DFT results

Q: What does HSE06 give for O₈P₂SrTi in No. 12?
A: The calculated energy gap is 4.35 eV.
In experiments on O8P2SrTi (phase not stated), the optical gap is 3.6 eV (UV absorption edge, UV-Vis absorption).

Q: What does PBE0 give for rutile-type magnesium dihydride?
A: The calculated energy gap is 5.63 eV.